{"compound": "Sn4S4TeSe3", "system": "sheet", "method": "DFT-PBEsol", "average nearest-neighbor distance [Å]": 2.644, "vertical distance between the top and bottom atoms [Å]": 3.311, "a [Å]": 7.506, "mean separation ⟨d⟩ between selenium and its 3 closest neighbors [Å]": 2.685, "mean separation ⟨d⟩ between tellurium and its 3 closest neighbors [Å]": 2.864}
{"compound": "NbAl12", "space_group": "Im-3", "system": "(001) surface, 3.8 Å film", "method": "DFT-PBEsol", "average nearest-neighbor distance [Å]": 2.697, "film thickness measured between the outermost atomic centers [Å]": 2.723, "min. internuclear distance [Å]": 2.677}
{"compound": "rhombohedral bismuth", "space_group": "R-3m", "system": "(11-20) face, 4.6 Å film", "method": "DFT-PBE", "average nearest-neighbor distance [Å]": 3.071, "film thickness measured between the outermost atomic centers [Å]": 1.925, "min. internuclear distance [Å]": 3.071}
{"compound": "TiAu2", "space_group": "I4/mmm", "system": "(100) surface, 8.5 Å film", "method": "DFT-PBEsol", "average nearest-neighbor distance [Å]": 2.703, "film thickness measured between the outermost atomic centers [Å]": 6.729, "min. internuclear distance [Å]": 2.690}
{"compound": "SnGeO4", "space_group": "Cmmm", "system": "(100) surface, 6.5 Å film", "method": "DFT-PBEsol", "average nearest-neighbor distance [Å]": 1.893, "film thickness measured between the outermost atomic centers [Å]": 6.314, "min. internuclear distance [Å]": 1.779}
{"compound": "CuInSSe", "space_group": "R3m", "system": "(11-20) face, 4.0 Å film", "method": "DFT-PBE", "average nearest-neighbor distance [Å]": 2.360, "film thickness measured between the outermost atomic centers [Å]": 2.469, "min. internuclear distance [Å]": 2.208}
{"compound": "silver diphosphide", "space_group": "P21/c", "system": "(0 0 1) face, 14.2 Å film", "method": "DFT-PBEsol", "average nearest-neighbor distance [Å]": 2.261, "film thickness measured between the outermost atomic centers [Å]": 13.09, "min. internuclear distance [Å]": 2.107}
{"compound": "Al4P3As", "space_group": "R3m", "system": "(11-20) face, 9.8 Å film", "method": "DFT-PBE", "average nearest-neighbor distance [Å]": 2.369, "film thickness measured between the outermost atomic centers [Å]": 8.581, "min. internuclear distance [Å]": 2.328}
{"compound": "RuAuGe2", "space_group": "Pmn21", "system": "(1 0 0) face, 5.5 Å film", "method": "DFT-PBEsol", "average nearest-neighbor distance [Å]": 2.448, "film thickness measured between the outermost atomic centers [Å]": 3.763, "min. internuclear distance [Å]": 2.396}
{"compound": "CuAl2S4", "space_group": "R3m", "system": "sheet, 2 layers", "method": "PBE+D3(BJ)", "average nearest-neighbor distance [Å]": 2.258, "vertical distance between the top and bottom atoms [Å]": 20.99, "average spacing between adjacent layers [Å]": 11.89}
{"compound": "4H-zinc(II) selenide", "system": "(10-10) face, 10.3 Å film", "method": "DFT-r2SCAN", "average nearest-neighbor distance [Å]": 2.386, "film thickness measured between the outermost atomic centers [Å]": 9.742, "min. internuclear distance [Å]": 2.289}
{"compound": "YCuCoP2", "space_group": "I-4m2", "system": "(100) surface, 5.8 Å film", "method": "DFT-PBE", "average nearest-neighbor distance [Å]": 2.375, "film thickness measured between the outermost atomic centers [Å]": 4.208, "min. internuclear distance [Å]": 2.212}
{"compound": "BaZn2As2", "space_group": "Pnma", "system": "(0 1 0) face, 6.3 Å film", "method": "DFT (LDA)", "average nearest-neighbor distance [Å]": 2.571, "film thickness measured between the outermost atomic centers [Å]": 4.498, "min. internuclear distance [Å]": 2.389}
{"compound": "cubic Na3SbSe4", "space_group": "I-43m", "system": "(001) surface, 7.4 Å film", "method": "DFT-PBEsol", "average nearest-neighbor distance [Å]": 2.678, "film thickness measured between the outermost atomic centers [Å]": 6.742, "min. internuclear distance [Å]": 2.479}
{"compound": "GaInO3", "space_group": "R-3", "system": "(0001) face, 9.4 Å film", "method": "DFT-PBEsol", "average nearest-neighbor distance [Å]": 1.984, "film thickness measured between the outermost atomic centers [Å]": 7.181, "min. internuclear distance [Å]": 1.906}
{"compound": "yttrium dodecaboride", "space_group": "Fm-3m", "system": "(0 0 1) face, 3.7 Å film", "method": "DFT-PBE", "average nearest-neighbor distance [Å]": 1.741, "film thickness measured between the outermost atomic centers [Å]": 2.455, "min. internuclear distance [Å]": 1.649}